Calculated properties

GGA-PBEsol run on Au1 Co3 (space group Pm-3m) finished: density of states within about 0.2 eV of the Fermi level = 1.060 states/eV per atom, mean Fermi velocity = 3.448 10⁵ m/s, spin polarisation near the Fermi level = -74.59 %, shear modulus (Hill average) = 106.9 GPa, Young's modulus (Hill average) = 274.9 GPa, elastic constant C11 = 310.8 GPa